Formula, Symmetry, Case, Method, Remark, Result
HfNi8 intermetallic, "I4/mmm, tetragonal", -, PET-OMat-S (machine-learned potential), without LO-TO splitting, highest zone-center phonon frequency 270 cm-1
barium scandium silicide BaScSi, "P4/nmm, tetragonal", -, HSEsol, -, calculated band gap 0.00 eV
(1 0 0)-oriented In4SbSe3 surface, "I4/mmm, tetragonal", 11.8 Å film, r²SCAN-L, -, density of states within about 0.2 eV of the Fermi level 0.340 states/eV per atom
Cu2InAlS2Se2, "C2, monoclinic", -, hybrid DFT (HSE06), -, calculated widest gap near the Fermi level 1.788 eV; calculated gap between filled and empty levels 1.788 eV
barium nickel oxide Ba3Ni2O6, "I4/mmm, tetragonal", "(1 0 1) surface plane, 11.4 Å film", DFT-PBEsol, -, net magnetic moment 0.19 μB/atom
V2Al3 intermetallic, "P4/m, tetragonal", -, hybrid DFT (HSE06), -, calculated band gap 0.00 eV
Cs2ZnSnTeSe3, Cm, -, DFT-PBEsol, -, hole mass (harmonic mean over directions) 0.508 m_e; shear modulus (Hill average) 10.78 GPa; Young's modulus (Hill average) 27.49 GPa; highest zone-centre vibration of the computed cell 234.0 cm⁻¹; energy of mixing from Cs2ZnSnTe4 and Cs2ZnSnSe4 in the I-42m structure 7.581 meV/atom; Poisson's ratio (Hill average) 0.275
Cr2GaC MAX phase, -, "O substituting for C (O_C), 1 in 8", DFT (r2SCAN), "doubtful: the cells may be in different spin or electronic states, so their differences needn't come from the stated change", substitution energy -3.67 eV
AgZnBi intermetallic, "C2/m, monoclinic", "neutral Ag-on-Bi antisite defect (Ag_Bi), 24-atom cell, from the pure elements", DFT (r2SCAN), doubtful: it includes the strain energy of another functional's geometry, formation energy 0.26 eV
NbVMn2 intermetallic, -, "(110) surface slab, about 10 Å thick", rev-vdW-DF2, -, work function 4.78 eV
TlCdSbCl6, "P312, trigonal", -, DSH, -, calculated widest gap near the Fermi level 4.697 eV; calculated gap between filled and empty levels 4.697 eV
Ti2Ag, I4/mmm, "(101) surface, 14.1 Å film", hybrid DFT (HSE06), -, work function 3.21 eV